{"compound": "CaSn2Te3", "space_group": "Immm", "system": "(100) surface, 11.2 Å film", "method": "r2SCAN", "remark": "doubtful", "surface energy [J/m2]": 0.41}
{"compound": "orthorhombic TiCo₆Al₅(010) surface", "space_group": "Cmmm", "system": "slab thickness = 18.1 Å", "method": "BLYP", "remark": "doubtful: it includes the strain energy of another functional's geometry", "surface energy [J/m2]": 1.22}
{"compound": "hexagonal BaTaSe₃(101̄0) surface", "space_group": "P6₃/mmc", "system": "slab thickness = 6.1 Å", "method": "MACE-MPA-0 (machine-learned potential)", "surface energy [J/m2]": 0.17}
{"compound": "Pd5Ag2", "space_group": "C2/c", "system": "(001) surface, 7.1 Å film", "method": "EAM (force field)", "surface energy [J/m2]": 1.61}
{"compound": "monoclinic ZrSnO₄(110) surface", "space_group": "C2/c", "system": "slab thickness = 9.2 Å", "method": "r2SCAN+rVV10", "remark": "doubtful: it includes the strain energy of another functional's geometry", "surface energy [J/m2]": 1.68}
{"compound": "L21 ScNi₂Ga(110) surface", "system": "slab thickness = 4.2 Å", "method": "PBEsol", "surface energy [J/m2]": 1.43}
{"compound": "TlCO2H", "space_group": "Pnna", "system": "(001) surface, 11.7 Å film", "method": "r2SCAN", "surface energy [J/m2]": 0.26}
{"compound": "CsK4H5", "space_group": "C2/m", "system": "(110) surface, 11.5 Å film", "method": "WC", "remark": "doubtful: it includes the strain energy of another functional's geometry", "surface energy [J/m2]": 0.31}
{"compound": "tetragonal EuIn₂Ir₄Ge₄(001) surface", "space_group": "I4̄2m", "system": "slab thickness = 8.7 Å", "method": "SevenNet-0 (machine-learned potential)", "surface energy [J/m2]": 0.76}
{"compound": "Nb5Mo4", "space_group": "I4/mmm", "system": "(110) surface, 13.6 Å film", "method": "HSE06", "remark": "doubtful: it includes the strain energy of another functional's geometry", "surface energy [J/m2]": 2.70}
{"compound": "rhombohedral Co₃Cu₅(112̄0) surface", "space_group": "R3̄m", "system": "slab thickness = 3.7 Å", "method": "PBEsol", "surface energy [J/m2]": 2.25}
{"compound": "rhombohedral CuCoS₂(112̄0) surface", "space_group": "R3̄m", "system": "slab thickness = 14.9 Å", "method": "r2SCAN+rVV10", "surface energy [J/m2]": 1.02}
{"compound": "hexagonal Ti₄SnC₂Se(112̄0) surface", "space_group": "P6̄m2", "system": "slab thickness = 6.4 Å", "method": "PBEsol", "surface energy [J/m2]": 2.25}
{"compound": "LaYAgAl", "space_group": "P4mm", "system": "(110) surface, 10.1 Å film", "method": "HSE06", "remark": "doubtful: it includes the strain energy of another functional's geometry", "surface energy [J/m2]": 1.00}
{"compound": "rhombohedral KLaS₂(112̄0) surface", "space_group": "R3̄m", "system": "slab thickness = 8.5 Å", "method": "LDA", "remark": "doubtful: it includes the strain energy of another functional's geometry", "surface energy [J/m2]": 0.77}
{"compound": "rhombohedral CuGeAsS(112̄0) surface", "space_group": "R3m", "system": "slab thickness = 7.6 Å", "method": "HSE06", "remark": "doubtful: it includes the strain energy of another functional's geometry", "surface energy [J/m2]": 0.56}